formula, space group, case, functional, result
orthorhombic Pb₂BiInS₅, "Cmc2₁, #36", same cell size and shape as Ba₂BiInS₅, r2SCAN+rVV10, "calculated direct gap E_g,dir 1.860 eV"
La2ZnTiO6, R-3, -, r2SCAN+D3(BJ)-ATM, lowest q = 0 optical phonon frequency ν_opt (minus sign if imaginary) -29.53 1/cm; average high-frequency dielectric constant 5.181; directionally averaged long-wavelength refractive index 2.276; signed birefringence (n_ε − n_ω) -0.076
Cu2HgBrCl2I, P1, -, hybrid DFT (HSE06), volume per atom 28.6 Å3/atom
rhombohedral In₃AlBi₄, "R3m, #160", -, hybrid DFT (HSE06), volume per atom 36.7 Å3/atom